GGA-PBE predicts that barium iridium germanide (BaIr2Ge2) (I4/mmm) has a volume of 21.5 Å³ per atom.
r²SCAN gives LuCr2Si2 (I4/mmm) a max. atomic moment of 2.73 Bohr magnetons, a saturation magnetisation μ_0M_s of 0.00 T, an absolute spin polarisation at the Fermi level of 0.0 % and a FM stabilisation energy against the most favourable competing order of -349 meV per magnetic atom.
r2SCAN+rVV10 gives a (111) slab of lanthanum platinum boride (LaPt3B) (Pm-3m) a surface energy γ of 0.93 J m-2.
r²SCAN predicts that YFeCoGe2 (I-4m2) has a max. atomic moment of 2.58 Bohr magnetons, a saturation magnetisation μ_0M_s of 0.00 T, an absolute spin polarisation at the Fermi level of 0.0 % and a FM stabilisation energy against the most favourable competing order of -5 meV per magnetic atom.
r2SCAN+D4 gives yttrium oxyiodide(001) (P4/nmm) a surface energy γ of 0.10 J m-2.
GGA-PBE gives intermetallic LiRh (P-6m2) a formation energy per atom of -0.18 eV atom⁻¹.
effective-mass theory with HSE06 parameters and dopant level gives InP with 1×10¹⁵ cm⁻³ Cd at +0.5% strain a binding energy E_b of 40.6 meV.
HSE gives potassium fluorotantalate (P2_1/c) a theoretical band gap of 7.96 eV.